{"formula": "rutile TiO2", "case": "Rh_Ti center, charge +1, spin 1, about Cs symmetry, nucleus: Ti with 6 O at 1.82 to 2.16 Å, 3.66 Å from the atom with the most spin, mean of 2 alike", "xc": "r2SCAN on HSE06 geometries", "remark": "hardly checked against measurements for such a metal; in a test radical the isotropic part was over 25% off the all-electron value", "isotropic ⁴⁷Ti hyperfine coupling a [MHz]": 0.69, "axial ⁴⁷Ti hyperfine coupling b (A∥ = a + 2b) [MHz]": -0.35}